Simulation summary

SnCuAg₂ (P3m1) (at p = 2.5 GPa) was studied in PET-OMat-S (machine-learned potential), where its V/N equals 18.0 Å3/atom. Within PBE, ordered Sr₀.₅Ca₀.₅ZrO₃ (Cmmm) (at the lattice parameters of BaCaZr₂O₆) is found to have a hole conductivity effective mass (directional harmonic mean) of 1.326 m_0. monoclinic NaOH (P21/m) (+1% biaxial strain in the (001) plane) was studied in PBE+D4, where its one-third of the trace of the high-frequency dielectric tensor equals 2.396 and its mean long-wavelength refractive index equals 1.548. Experimentally, unstrained NaOH (orthorhombic, Cmcm) has a refractive index of 1.47 (at 589 nm, middle principal value). TiCoIrAl (Pmmm) (+2% biaxial strain in the (010) plane) was studied in r2SCAN (remark: doubtful), where its near-Fermi-level density of states (DOS, window half-width ≈ 0.2 eV) equals 0.382 states/eV per atom. Within PBEsol, ordered ZnIn₀.₅Al₁.₅O₄ (R3̄m) (under +3.6% shear between [11̄00] and [0001]) is found to have a hole conductivity effective mass (directional harmonic mean) of 1.701 m_0, an E_strain of 3.298 meV/atom and a tangential stress of 2.850 GPa. ordered Al₀.₇₅In₀.₂₅As (P4̄3m) was studied in r²SCAN+D4, where its frequency of the lowest Γ-point optical mode (negative values denote imaginary frequencies) equals 74.92 cm⁻¹. Within PBE, SnAgCa₂ (Amm2) (uniaxial strain ∥ [001]: -1.6%) is found to have a near-Fermi-level density of states (DOS, window half-width ≈ 0.2 eV) of 0.519 states/eV per atom. PbFCl-type SrFCl (uniaxial strain ∥ [100]: -1.5%) was studied in r2SCAN, where its hole conductivity effective mass (directional harmonic mean) equals 1.534 m_0.